Simulation summary

1. Mo(110) surface with a 1/2 ML (2×1) oxygen overlayer in threefold sites, surface Mo atom (bonded to O and 10 Mo, and to N of the adsorbate; 1.1 Å below the adsorbate-free surface's top heavy atom; one of 2 alike) beside intact adsorbed N2H4, coverage 0.89 per nm²: r²SCAN on r²SCAN+rVV10 geometries Bader charge of Mo (ground state) 0.45 e, Bader charge of Mo (with the core hole, counting its charge) 0.01 e, range of the initial-state Mo 3d5/2 shifts over the like atoms (highest less lowest) 0.09 eV